## LaCl3(10-10) surface, reaction La(C2H5)2* + Cl* + C2H6(g) → La(C2H5)3* + HCl(g) at a top La atom (originally bonded to 8 Cl), simulation cell with a 1.96 nm² cross-section parallel to the surface
RPBE//r²SCAN+rVV10 results
remark: not checked against measurements
reaction energy of the ligand's uptake: 3.29 eV

## clean Ni(111) surface, band of the Ni-O stretch of O bonded to Mo and Ni (2 modes per cell) at the reacting site after the step MoO2Cl2 → MoO2Cl* + Cl*, cell covering 0.8 square nanometres
rev-vdW-DF2 results
remark: not checked against measurements; the product may have lower forms
infrared intensity (per cell, field normal to the surface): 2.0 km/mol

## amorphous mixed oxide of indium, gallium and zinc in the atomic proportions 3:2:1, Ga atom (with a share of the trapped electrons; neighbours O at 1.89, 1.93 and 1.93 Å; nearest metal Zn at 2.51 Å; 1.71 Å from the defect) at an O vacancy (charge 0; the missing O was bonded to 1 Ga and 3 Zn; nearest metals Zn at 1.6 Å, Ga at 1.7 Å, Zn at 2.3 Å, Zn at 2.5 Å and In at 3.2 Å)
HSE06 ΔSCF on r²SCAN geometries results
remark: not checked against measurements; a learned potential made the glass
core-level Ga 2p binding-energy shift (relative to its element's mean in the defect-free film): -0.82 eV

## zinc-blende GaAs [F-43m], B on Ga's site next to Te on As's site, charge +1, C3v symmetry
r2SCAN meta-GGA results
mean distance from B to 3 As neighbours (for the defect's B, 64-site cell, one k-point): 2.150 Å
net spin moment: 0 μB

## bare AlN(10-10), Cl atom (in Cl3Ti; bonded to Ti, and to Al of the surface; Cl-Ti 2.49 Å, Cl-surface Al 2.27 Å) of the adsorbed product of the step TiCl4 → TiCl3* + Cl*, coverage 1.08 per nm²
r²SCAN on r²SCAN+rVV10 geometries results
remark: the product may have lower forms
Bader charge of Cl (ground state): -0.77 e
Bader charge of Cl (with the core hole, counting its charge): -0.05 e
adsorbate's gain of Bader electrons with the core hole (which overstates the charge transfer): 0.21

## diamond (C), Zr_C, N↑ − N↓ equivalent to 0 μB at q = 0 and 1 μB at q = -1
HSE06 hybrid DFT results
remark: such energies were too low in their lab check
vertical photoionization energy (electron release from charge -1): 0.59 eV
vertical emission energy if radiative (hole capture at charge -1): 4.70 eV

## sinoite (Si2N2O), P_Si, charge -1, C1 symmetry, local vibrational mode: the only one, mostly of atoms other than the defect's P, in a phonon gap
HSE06 at r²SCAN's lattice results
remark: its lab check passed, but had no case like this
harmonic wavenumber: 837 cm-1

## W_Sn-doped Zn2SnO4 (P4122) at 12.5% site fraction, 1.5×10²¹ W/cm³, without spin-orbit coupling, periodic arrangement of neutral dopant atoms, undoped bulk r2SCAN cell dimensions
r2SCAN meta-GGA results
remark: not checked against measurements; dopant states pin the Fermi level, so the carrier count is an estimate
share of the conduction band edge on W: 3.2 %
spin splitting of the conduction band edge (minority minus majority): 0.041 eV

## HfO2 [Pca21], C on O's site next to F on O's site, charge 0, spin 1/2, on the O site with 3 Hf at a mean 2.10 Å and the O site with 4 Hf at a mean 2.18 Å, about C1 symmetry, nucleus: O with 4 Hf at 2.12 to 2.25 Å, 2.56 Å from the atom with the most spin
HSE06 hybrid DFT results
remark: this charge is never the stable one; the electron may be partly the host's own
isotropic ¹⁷O hyperfine coupling a: -29.4 MHz
axial ¹⁷O hyperfine coupling b (A∥ = a + 2b): -9.14 MHz
quadrupole coupling eQVzz/h of ¹⁷O: -1.12 MHz
field-gradient asymmetry η: 0.77
net spin on the atom (in its Voronoi cell): 0.059 electrons
net s spin on the atom (in its PAW sphere): 0.004 electrons

## tetragonal Pt2Si [I4/mmm, No. 139], suspended (101)-oriented film, 1.65 nm in thickness,, slab of 15 atomic layers cleaved to leave Pt 0.82 Å above the underlying Si plane on each face
r2SCAN meta-GGA results
density of states at the Fermi level: 0.277 states/(eV atom)

## cubic MgZn3Se4 [P-43m, No. 215], Ir_Zn, ordered alloy
HSE06 hybrid DFT results
zero phonon line (electron capture at charge +1): 1.81 eV
relaxation energy (electron capture at charge +1): 0.42 eV
mean phonon energy (electron capture at charge +1): 24 meV
lower bound on the Huang Rhys factor (electron capture at charge +1): 17.6
classical barrier to nonradiative capture (electron capture at charge +1): 1.16 eV
emission peak if radiative (electron capture at charge +1): 1.40 eV

## diamond cubic Si, S_Si, charge +1, spin 1/2, about Td symmetry, nucleus: Si with 4 Si at 2.36 Å, 6.59 Å from the atom with the most spin, mean of 12 alike
PBEsol on HSE06 geometries results
remark: the isotropic part lacks core polarization
isotropic ²⁹Si hyperfine coupling a: -3.70 MHz
axial ²⁹Si hyperfine coupling b (A∥ = a + 2b): 0.00 MHz

## monoclinic Ga2O3, Li_Ga-Si_Ga, charge -1, at a 4-fold site of Ga and a 6-fold site of Ga, C1 symmetry, local vibrational mode: the 2nd highest of 4, mainly a stretch of O-Si
RPBE at r²SCAN's lattice results
remark: its lab check passed, but had no case like this
harmonic wavenumber: 860 cm-1

## fourth transition state in the aqueous cleavage of the Si-N bond of SiF3-NHBH2 (a cluster model of SiBN) by water (helped by H3PO4), 3 further explicit waters, etchant at 1 mol/L, associative path; at this point: Si-N breaks
ωB97M-V/SMD//B3LYP-D4 results
Si-N Wiberg bond order (bond to the leaving group): 0.21
intrinsic atomic orbital charge on the central Si: 2.08 e
intrinsic atomic orbital charge on the leaving N: -0.81 e

## monoclinic β-Ga2O3 (C2/m) with 1.67% of the Ga atoms replaced by P (6.3×10²⁰ cm⁻³), periodic neutral impurity centers of C1h symmetry, 4 O in the first coordination shell, pristine r2SCAN lattice vectors, non-SOC calculation
LAK on r²SCAN geometries results
remark: not checked against measurements
Fermi level above the conduction band edge (undoped host with as many electrons in rigid bands): 1.192 eV
density of states at the Fermi level (undoped host with as many electrons in rigid bands): 2e+21 per eV per cm³

## a single Ge adatom on bare InP(110)
DFT (PBEsol) results
remark: not checked against measurements
adsorption energy from the free atom (negative if bound): -2.872 eV

## elementary step cyclo[C(CHCH2)CH(O)CHCHCH]* → cyclo[C(CHCH)CH(O)CHCHCH]* + H* on the Rh(100) surface
harmonic transition-state theory on optB88-vdW//rev-vdW-DF2 results
remark: the same calculation in rev-vdW-DF2 missed its lab check on barriers
log10 of the forward rate constant in s⁻¹ (200 °C): 7.7
log10 of the forward rate constant in s⁻¹ (300 °C): 8.6
log10 of the forward rate constant in s⁻¹ (400 °C): 9.2
log10 of the backward rate constant in s⁻¹ (300 °C, per site at unit coverages): 8.2

## amorphous In2O3, In atom (neighbours O at 2.08, 2.17, 2.17 and 2.34 Å; H at 1.76 Å; nearest metal In at 2.99 Å; 1.76 Å from the defect) at an O vacancy with one H 2.1 Å away (charge -1; as H on metal; the missing O was bonded to 3 In; the metals nearest to the vacant site are In at 1.6 Å, In at 1.8 Å, In at 2.1 Å, In at 3.6 Å and In at 3.8 Å)
LAK on r²SCAN geometries results
remark: such values missed their lab check, which had only other elements; a learned potential made the glass; it may ionize in a larger cell; metals trap two of the electrons, and in HSE06 such forms are almost never as stable as charge +1
quadrupole coupling C_Q of ¹¹⁵In: -422 MHz
field-gradient asymmetry η: 0.52

## the reaction SiBr2N(CH3)2* → N(CH3)2* + SiBr2* on Mo/Si-terminated tetragonal MoSi2(110)
optB88-vdW//rev-vdW-DF2 results
remark: not checked against measurements
reaction energy (each species adsorbed separately): -0.14 eV

## wurtzite BeO [P6_3mc, No. 186], migration of the Li interstitial, path: the lowest for long-range travel within one plane, charge +1
HSE06 hybrid DFT results
remark: not checked against measurements
lowest principal value of the saddle's elastic dipole less the ground state's orientation average (positive if it expands the crystal): 0.4 eV
middle principal value of the saddle's elastic dipole less the ground state's orientation average (positive if it expands the crystal): 0.4 eV
highest principal value of the saddle's elastic dipole less the ground state's orientation average (positive if it expands the crystal): 15.3 eV

## gallium zinc oxide (amorphous, 2 Ga per 1 Zn), O atom (bonded to 3 Ga; 2.57 Å from the defect) at an O vacancy with one H 3.6 Å away (charge -1; as H on metal; the missing O was bonded to 2 Ga and 1 Zn; the metals nearest to the vacant site are Ga at 1.5 Å, Ga at 1.6 Å, Zn at 2.1 Å, Ga at 3.2 Å and Ga at 3.2 Å)
HSE06 on r²SCAN geometries results
remark: such values missed their lab check; a learned potential made the glass; metals trap two of the electrons; includes a lasting rearrangement of the glass
quadrupole coupling C_Q of ¹⁷O: 5.29 MHz

## MgAl2O4 in non-crystalline form, one H2O molecule
r²SCAN on r²SCAN+rVV10 geometries results
remark: not checked against measurements; a learned potential made the glass; for the intact gas, which may also react with the glass
solution energy at the lowest site (from the free gas, negative if bound, median over 5 cells): -0.39 eV

## nucleophilic cleavage by F⁻ of the Si–N bond in the SiF3-NHSiH3 cluster model of Si3N4 in aqueous media, 4 added explicit waters, c(etchant) = 1 mol/L, along the associative path
PBE0-D3(BJ)/SMD//B3LYP-D4 results
remark: this method missed its lab check; the change with temperature is unreliable; ωB97M-V's Si-N barriers are far below those from measured etch rates
log10 of the Eyring rate per bond in s⁻¹ (80 °C, 1 mol/L of etchant): 6.6

## H-covered GaN(000-1), reaction AlCH3(g) + H* → AlH(CH3)* (insertion in a surface bond) at a surface N atom, H on three top atoms in four, 1.05 nm² cell
rev-vdW-DF2//r²SCAN+rVV10 results
remark: not checked against measurements
activation barrier (from the adsorbed state): 0.85 eV
transition-state energy (relative to the separated reactants): -0.71 eV
reverse barrier: 1.95 eV